DFT results

amorphous InGaZnO4 (cooled at 270 K/ps), In atom (bonded to 5 O; 2.80 Å from the defect) at an O vacancy (charge +2; the missing O was bonded to 3 In and 1 Ga; nearest metals In at 2.0 Å, In at 2.2 Å, Ga at 2.8 Å, In at 2.8 Å and In at 3.5 Å)
functional: HSE06 on r²SCAN geometries
remark: such values missed their lab check, which had only other elements; a learned potential made the glass; the structure isn't a minimum in HSE06; includes a lasting rearrangement of the glass
QCC C_Q for In-115: 340 MHz